Calculated properties

formula  symmetry  functional  remark  alloy formation enthalpy from the Fm-3m parent compounds CrFe2Si and MoFe2Si [meV atom⁻¹]
chromium molybdenum iron silicide Cr2MoFe6Si3  Immm  MACE-MPA-0 (machine-learned potential)  doubtful: the cell and its end members may not have kept one structure  0.390